Formula & Space group & Method & Remark & Result \\
\hline
La5Pt2Si2 & Cmce & r2SCAN & - & net spin moment (with spin-orbit coupling) 0.57 μB per formula unit \\
CaPaP$_{2}$O$_{8}$ & P-1 & r2SCAN & - & energy above hull 0.0 meV/atom; cohesive energy 6.26 eV/atom; density 5.40 g/cm³; formation energy with spin-orbit coupling -3.095 eV/atom \\
Co28Al & I-43m & r2SCAN & - & bulk modulus 216 GPa \\
nickel manganese chloride (Ni$_{2}$MnCl$_{6}$) & C2/m & r2SCAN+U+rVV10 & - & mean electron effective mass 6.50 m_e \\
cesium rubidium holmium chloride (Cs$_{2}$RbHoCl$_{6}$) & P2$_{1}$/c & r2SCAN+rVV10 & - & formation energy -2.5 eV/atom \\
Rh-Cu-Zn compound Rh$_{3}$CuZn$_{4}$ & I4/mmm & r2SCAN & - & shear modulus 72.8 GPa; Young's modulus 192 GPa; Poisson ratio 0.32; density 10.1 g/cm³; hydrostatic bulk modulus 179 GPa; universal anisotropy index 1.1 \\
Sc8Ni2Au & C2/m & r2SCAN & - & states at Fermi level with spin-orbit coupling 0.77 per eV per atom \\
Ba-Au-Zn compound BaAu$_{2}$Zn$_{5}$ & Immm & r2SCAN & - & mean Bader charge (Ba) 1.28 e; mean Bader charge (Au) -1.04 e; mean Bader charge (Zn) 0.16 e \\
Ca-Y-Au compound CaY$_{2}$Au$_{2}$ & P4/mbm & r2SCAN & - & states at Fermi level with spin-orbit coupling 0.90 per eV per atom \\
praseodymium manganese germanide (PrMn$_{2}$Ge$_{2}$) & I4/mmm & r2SCAN & 4f levels left out & theoretical band gap 0.0 eV \\
Cs2MgNp2Se6 & C2/m & r2SCAN+rVV10 shifted to the HSE06 gap & - & refractive index at long wavelengths 2.25; electronic permittivity 5.07; refractive index at 589 nm 2.43; birefringence at long wavelengths 0.179; birefringence at 589 nm 0.291; onset of direct absorption at 1 per μm 2.38 eV \\
Mg2IrBi & P4/mmm & r2SCAN & - & quadrupole coupling size (Bi) 256 MHz; highest NQR line (Bi) 42.7 MHz \\
niobium sulfide (NbS) & Pnma & r2SCAN & - & field gradient Vzz (Nb) -2.22 ×10²¹ V/m²; field gradient's asymmetry (Nb) 0.93; quadrupole coupling size (Nb) 17.1 MHz; highest NQR line (Nb) 2.64 MHz; field gradient Vzz (S) 1.18 ×10²¹ V/m²; field gradient's asymmetry (S) 0.19 \\
Ta-Mo compound Ta$_{3}$Mo$_{7}$ & C2/m & r2SCAN & - & permittivity at 633 nm (ε1) -1.4; permittivity at 633 nm (ε2) 24 \\
Sr-Ga-Sn compound Sr$_{2}$Ga$_{7}$Sn & P-4m2 & r2SCAN & - & elastic constant (C11) 66.7 GPa; elastic constant (C12) 62.2 GPa; elastic constant (C13) 31.1 GPa; elastic constant (C33) 110 GPa; elastic constant (C44) 41.8 GPa; elastic constant (C66) 25.3 GPa \\
niobium osmium boride (Nb$_{2}$OsB$_{2}$) & P4/mnc & r2SCAN & - & elastic constant (C11) 542 GPa; elastic constant (C12) 155 GPa; elastic constant (C13) 221 GPa; elastic constant (C33) 426 GPa; elastic constant (C44) 190 GPa; elastic constant (C66) 177 GPa \\